DFT results

formula, space group, case, measured, functional, remark, bulk modulus B0 [GPa]
intermetallic V2IrCo, "R-3m, No. 166", -, -, r2SCAN meta-GGA, not the ground state; doubtful, 222
intermetallic Ru5Pt3, "C2/m, No. 12", -, -, SevenNet-0 (machine-learned potential), -, 291
intermetallic Ni4Cd3Al, "I4/mmm, No. 139", in the Pd4Cd3Al lattice, -, DFT (PBEsol), doubtful, 61
Ba2AgSbO6, I4/m, -, -, SevenNet-0+D3(BJ) (machine-learned potential), -, 97
ordered CdSn0.5Si0.5P2, "I-4, No. 82", -, -, PET-OMAD-S (machine-learned potential), -, 72
titanium manganese iridium germanide TiMnIrGe, "F-43m, No. 216", -, -, vdW-DF3-opt1, -, 238
Pt5Ni7, C222, -, -, MEAM (force field), -, 226
HfSnSi2O8, "I-4m2, No. 119", -, -, DFT (PBEsol), -, 217
intermetallic Ni2Ag3Cu2, "C2/m, No. 12", -, -, EAM (force field), -, 114
ordered Mg0.4Cd0.6S, "I-4m2, No. 119", -, -, CHGNet 0.3.0 (machine-learned potential), -, 50
titanium aluminum nitride Ti7AlN2, "Fm-3m, No. 225", -, -, PET-MAD-S 1.6 (machine-learned potential), -, 154
AgZn2AlSe4, Pm, -, -, DFT (PBEsol), -, 60
cesium rubidium technetium oxide CsRb2TcO4, "I-4, No. 82", -, -, PET-OMat-S (machine-learned potential), -, 27
B6NP4As, P3m1, -, -, GFN1-xTB (tight binding), -, 178
strontium nickel phosphide Sr4Ni3P, "Pmm2, No. 25", -, -, r2SCAN meta-GGA, -, 35
intermetallic MnAu3Cd, "P2_1/m, No. 11", -, -, SevenNet-0 (machine-learned potential), -, 102
calcium silver germanide CaAg6Ge2, "P4/mmm, No. 123", -, -, MACE-MPA-0 (machine-learned potential), -, 68
rock-salt PbTe, -, -, bulk modulus 38.9 GPa (6-coordinated), PET-MAD-S 1.6 (machine-learned potential), -, 39
Ta2MoFe, Fm-3m, -, -, r2SCAN meta-GGA, -, 242
intermetallic Rh5NiAl6, "Cmmm, No. 65", -, -, r2SCAN meta-GGA, -, 207
intermetallic Ti8NiCd3, "P4/mmm, No. 123", -, -, PET-OMat-S (machine-learned potential), -, 91
intermetallic Ir3AgCu2, "P3m1, No. 156", -, -, MACE-MPA-0 (machine-learned potential), -, 210
ordered Cd0.25Hg0.5Zn0.25Te, "I-4, No. 82", -, -, DFT (PBEsol), -, 44
intermetallic Ru2CoAl, "P4/mmm, No. 123", -, -, r2SCAN meta-GGA, -, 230